Task: estimate the LAK on r2SCAN geometries result for an In atom (neighbours O at 2.09, 2.09, 2.15, 2.19 and 2.26 Å; nearest metal Zn at 2.96 Å; 4.9 Å from the defect) at an O vacancy (charge +1; the missing O was bonded to 2 In, 1 Ga and 1 Zn; nearest metals Ga at 1.8 Å, In at 2.2 Å, In at 2.6 Å, Zn at 2.7 Å and Ga at 3.7 Å) in amorphous In-Ga-Zn oxide (In:Ga:Zn = 3:1:2) (remark: not checked against measurements; a learned potential made the glass; it may ionize in a larger cell; the isotropic part lacks core polarization; this form is never the stable one in HSE06).
Answer: ¹¹⁵In Fermi contact hyperfine coupling 43.2 MHz, smallest-magnitude principal value of the ¹¹⁵In hyperfine tensor 42.4 MHz, second-strongest principal hyperfine coupling to the indium-115 nucleus 42.5 MHz and largest-magnitude principal value of the ¹¹⁵In hyperfine tensor 44.8 MHz

Q: What does LAK on r2SCAN geometries give for an In atom (neighbours O at 2.01, 2.06, 2.07 and 2.10 Å; nearest metal Zn at 3.25 Å; 4.76 Å from the defect) at an O vacancy (charge +1; the missing O was bonded to 2 In and 1 Ga; nearest metals Ga at 1.7 Å, In at 2.3 Å, In at 2.3 Å, Ga at 3.3 Å and Zn at 3.3 Å) in amorphous InGaZnO4 of low density (4.75 g/cm³) (remark: not checked against measurements; a learned potential made the glass; the isotropic part lacks core polarization; this form is never the stable one in HSE06)?
A: The ¹¹⁵In Fermi contact hyperfine coupling is 172 MHz, the smallest-magnitude principal value of the ¹¹⁵In hyperfine tensor is 167 MHz, the second-strongest principal hyperfine coupling to the indium-115 nucleus is 168 MHz and the largest-magnitude principal value of the ¹¹⁵In hyperfine tensor is 182 MHz.

Q: What does LAK on r2SCAN geometries give for an In atom (neighbours O at 2.05, 2.12, 2.15 and 2.35 Å; nearest metal In at 3.25 Å; 1.46 Å from the defect) with the most spin in its sphere at an O vacancy (charge +1; the missing O was bonded to 3 In; nearest metals In at 1.5 Å, In at 1.9 Å, In at 3.4 Å, Zn at 3.5 Å and In at 3.5 Å) in non-crystalline In-Zn oxide of metal composition In:Zn = 2:1 (remark: not checked against measurements; a learned potential made the glass; it may ionize in a larger cell; the isotropic part lacks core polarization; this form is never the stable one in HSE06)?
A: The ¹¹⁵In Fermi contact hyperfine coupling is 2288 MHz, the smallest-magnitude principal value of the ¹¹⁵In hyperfine tensor is 2202 MHz, the second-strongest principal hyperfine coupling to the indium-115 nucleus is 2208 MHz and the largest-magnitude principal value of the ¹¹⁵In hyperfine tensor is 2453 MHz.

Q: What does r2SCAN give for an In atom (neighbours O at 2.05, 2.05 and 2.13 Å; nearest metal Zn at 3.32 Å; 1.98 Å from the defect) with the most spin in its sphere at an O vacancy (charge +1; the missing O was bonded to 2 In and 2 Zn; nearest metals In at 2.0 Å, Zn at 2.1 Å, In at 2.2 Å, Zn at 2.6 Å and Ga at 3.6 Å) in amorphous In-Ga-Zn oxide (In:Ga:Zn = 5:1:6) (remark: not checked against measurements; a learned potential made the glass; this method's Ga and In couplings were 30 to 70% too small in two measured radicals; the isotropic part lacks core polarization; this form is never the stable one in HSE06)?
A: The ¹¹⁵In Fermi contact hyperfine coupling is 3944 MHz, the smallest-magnitude principal value of the ¹¹⁵In hyperfine tensor is 3835 MHz, the second-strongest principal hyperfine coupling to the indium-115 nucleus is 3838 MHz and the largest-magnitude principal value of the ¹¹⁵In hyperfine tensor is 4158 MHz.